Calculated properties

According to rev-vdW-DF2//r²SCAN+rVV10, the reaction O(surface) + F2(g) → 2 F(surface) + 1/2 O2(g) on tetragonal SrTiO$_3$(001) with a TiO$_2$ top layer, originally bare, after O-to-F substitution of 9.9 O per nm² at 2 F per replaced O (1.21 nm² slab cell) (remark: not checked against measurements; a rebuilt layer, which a real surface needn't reach; the slab may be too thin) has a mean reaction energy between zero coverage and this coverage of -4.95 eV.
At the HSE06//r²SCAN+rVV10 level, the reaction O(surface) + 2 HBr(g) → 2 Br(surface) + H2O(g) on initially bare rutile SnO2(110), after replacing 1.6 O per nm² by 2 Br each (1.29 nm² cell) (remark: not checked against measurements; sensitive to the slab's thickness) shows a mean reaction energy between zero coverage and this coverage of -2.20 eV and a coverage-averaged reaction energy, 0.8 nm⁻² → this coverage of -2.22 eV.
At the RPBE//r²SCAN+rVV10 level, the reaction O(surface) + 2 HF(g) → 2 F(surface) + H2O(g) on rearranged form of bare β-Ga2O3(010), after replacing 7.3 O per nm² by 2 F each (1.37 nm² cell) (remark: not checked against measurements; a rebuilt layer, which a real surface needn't reach) shows a coverage-averaged reaction energy, 5.1 nm⁻² → this coverage of -1.30 eV.
At the rev-vdW-DF2//r²SCAN+rVV10 level, the reaction O(surface) + H2S(g) → S(surface) + H2O(g) on (001) surface of anatase TiO$_2$, initially bare, after O→S exchange of 3.1 per square nanometre (1.28 nm² slab cell) (remark: not checked against measurements; the starting surface has a lower form) shows a coverage-averaged reaction energy, 1.6 nm⁻² → this coverage of -0.30 eV.